compound  symmetry  system  theory  remark  result
(10-10) surface of AlN with one NH2 group bound to each outermost aluminum atom and one hydrogen atom to each outermost nitrogen atom  -  surface N atom (bonded to 3 Al, and to Al of the adsorbate; 1.7 Å below the adsorbate-free surface's top heavy atom) beside the adsorbed product of the step N-H* + AlCl3 → N-AlCl2* + HCl, surface coverage 1.08 nm⁻²  HSE06 ΔSCF on r2SCAN+rVV10 geometries  its lab check passed, but had no case like this; the product may have lower forms  BE(N 1s) relative to E_vac of the surface prior to adsorption (single-line experimental calibration) 401.28 eV; ΔBE(N 1s) vs. the substrate peak 0.34 eV
oxygen vacancy in amorphous In–Zn–O (In:Zn = 1:1)  -  162-atom cell, configuration 3  HSE06 (relaxed in HSE06) + transition-state theory with r2SCAN prefactors  a learned potential made the glass; not checked against measurements  diffusion activation energy of the defect (charge state +2, 100–400 °C) 0.89 eV; log D0 (base 10, D0 in cm²/s) from the Arrhenius relation D = D0 exp(-Ea/kT), q = +2, 100 to 400 °C -3.4
the reaction Ni(tmeda)Cl2* + H* → Ni(tmeda)Cl* + HCl* on Ni/Si-terminated NiSi(111)  -  tmeda: tetramethylethylenediamine  harmonic transition-state theory on r2SCAN+rVV10//rev-vdW-DF2  the same calculation in rev-vdW-DF2 missed its lab check on barriers; only an estimate, as no saddle converged; further bonds break past the saddle  base-10 logarithm of the per-site forward rate constant in s⁻¹ at 200 °C and unit coverages -2.2; base-10 logarithm of the per-site forward rate constant in s⁻¹ at 300 °C and unit coverages 0.4; base-10 logarithm of the per-site forward rate constant in s⁻¹ at 400 °C and unit coverages 2.3; log10 of the reverse rate constant in s⁻¹ at 300 °C, per site at unit coverages 1.7
Nb adatom on free-standing 1H-MoS2 monolayer with a MoS_3 vacancy cut from the upper face, one Mo removed with three of its S neighbours  -  TS for passing through the sheet  r2SCAN+rVV10  -  height above the mid-plane of the sheet -1.32 Å; Bader charge on the Nb atom 1.33 e; Hirshfeld spin population of Nb, N↑ − N↓ 0.09 μB; net spin magnetization 1 μB; r_min(Nb–S) 2.38 Å; r_min(Nb–Mo) 2.54 Å
the reaction Rh(CH2CHCH2)(CO)* → Rh(CO)* + CH2CHCH2* on Rh(111)  -  -  harmonic transition-state theory on r2SCAN+rVV10//rev-vdW-DF2  the same calculation in rev-vdW-DF2 missed its lab check on barriers; DFT didn't follow the whole path; the slab's lower magnetic state isn't used  log10 of the forward rate constant in s⁻¹ at 200 °C 11.5; log10 of the forward rate constant in s⁻¹ at 300 °C 11.7; log10 of the forward rate constant in s⁻¹ at 400 °C 11.8; log10 of the reverse rate constant in s⁻¹ at 300 °C, per site at unit coverages 12.0
4H-polytype SiC(0001) otherwise covered by H  -  reaction CH3Cl(g) → CH3* + Cl* (dissociative adsorption) at two neighbouring top atoms (bare Si and bare Si), periodic surface cell, 0.98 nm²  HSE06-D3(BJ)//r2SCAN+rVV10  r2SCAN+rVV10 missed its lab check on barriers; a spin crossing wasn't calculated  forward reaction barrier from the adsorbed state 0.38 eV; reverse reaction barrier 5.01 eV; ΔE‡_overall, largest rise from any state to a subsequent one 0.38 eV
an adlayer of atomic Ni on Al/Ni-terminated NiAl(110)  -  0.94 nm² cell  optB88-vdW//rev-vdW-DF2  not checked against measurements; lies above a mixture of thinner and denser layers in rev-vdW-DF2  E_form per adsorbate (mean, 4.3 nm⁻², μ_Ni = bulk Ni) 0.62 eV; E_form per adsorbate (mean, 8.5 nm⁻², μ_Ni = bulk Ni) 0.42 eV; E_form per adsorbate (mean, 12.8 nm⁻², μ_Ni = bulk Ni) 0.31 eV
bare Si(100), with buckled dimers (p(2×2))  -  S atom (bonded to C, and to Si of the surface) of intact adsorbed COS, coverage 0.85 per nm²  r2SCAN ΔSCF on r2SCAN+rVV10 geometries  not checked against measurements; partly dissociated, with a bond stretched by over 18%  S 2p3/2 binding energy shift relative to S bonded to C in gas-phase COS -3.93 eV; S 2p3/2 binding-energy shift excluding final-state relaxation, relative to S bound to C in gaseous COS -0.54 eV; final-state contribution to the S 2p3/2 core-level shift relative to S bonded to C in gas-phase COS -3.39 eV
W(C2HF6P)(CO)5 in the solid state (where C2HF6P has the SMILES string FC(F)(F)PC(F)(F)F)  -  P-1 phase, molecular solid, 2 formula units in each primitive cell  r2SCAN-D4//rev-vdW-DF2  the same calculation in rev-vdW-DF2 missed its lab check on differences between like compounds  magnitude of the static lattice energy (vibrations neglected) 89.3 kJ/mol; sublimation enthalpy ΔH_sub at 298 K 83.7 kJ/mol; D4 term of the sublimation energy excluding zero-point and thermal effects 53.3 kJ/mol
Ti at the Σ3 (112) symmetric tilt boundary with a [1-10] tilt axis in fcc aluminum  -  1.28 solutes per nm² of boundary  r2SCAN  this method missed its lab check  strongest-binding-site segregation energy, relative to the most stable site in bulk Al (negative if bound) -0.19 eV
monoclinic HfO2  P21/c  vacancy of O next to a vacancy of O, charge +1, spin 1/2, on the O site with 4 Hf at a mean 2.20 Å and the O site with 3 Hf at a mean 2.08 Å, about C1 symmetry, nucleus: Hf with 7 O at 2.04 to 2.25 Å, 3.39 Å from the atom with the most spin  HSE06  hardly checked against measurements for such a metal; the orbital term is left out, and may be large; the isotropic part lacks core polarization  principal component of A(¹⁷⁷Hf) with the smallest absolute value 10.2 MHz; intermediate-magnitude principal value of the ¹⁷⁷Hf hyperfine tensor 10.6 MHz; ¹⁷⁷Hf A-tensor eigenvalue of largest magnitude 11.3 MHz
wurtzite Al0.67Sc0.33N doped with 4.17% Y on the cation sites  -  unstressed, disorder represented by a single Al30Sc16Y2N48 quasirandom cell  r2SCAN  the same calculation in r2SCAN+rVV10 missed its lab check  high-frequency dielectric constant perpendicular to the c axis 5.07; ε∞ (E ∥ c) 5.28